Computed values

crystal; symmetry; system; functional; calculated band gap [eV]; measured
half-Heusler LiZnAs; F-43m, No. 216; -; BLYP; 0.22; band gap = 1.51 eV
triclinic SnSiGeO6; P1, No. 1; -; r²SCAN; 3.67; -
orthorhombic RuNiSi2; Pmn21, No. 31; (1 0 0) face, 9.0 Å film; GGA-PBEsol; 0.00; -
Mg3Sc; -; (111) film, about 8 Å thick, with Pt for the outermost Mg; GGA-PBE; 0.00; -
monoclinic TaNbO5; P21/m, No. 11; (0 1 0) face, 7.7 Å film; GGA-PBE; 2.46; -
rutile VO2; P42/mnm, No. 136; (1 0 0) face, 13.7 Å film; HSE03; 0.00; bulk VO2 (monoclinic): band gap = 0.7 eV (semiconducting phase below 67 C)
PdIn2; -; (010) film, about 7 Å thick ({100} on the underlying tetragonal axes), with Au for the outermost In; r²SCAN; 0.00; -
trigonal CdHgSeTe; P3m1, No. 156; (11-20) face, 9.1 Å film; WC; 1.09; -
monoclinic ordered Sn0.5Ge0.5O2; P21/c, No. 14; (0 1 0) face, 9.3 Å film; HSE03; 3.12; -
orthorhombic CoPdAs; Pnma, No. 62; (0 1 0) face, 5.5 Å film; GGA-PBE; 0.00; -
orthorhombic Y3InN4; Pmmm, No. 47; -; HSE06@PBE; 1.99; -
tetragonal Cs2PdBr4; P4/mmm, No. 123; -; HSE; 2.86; -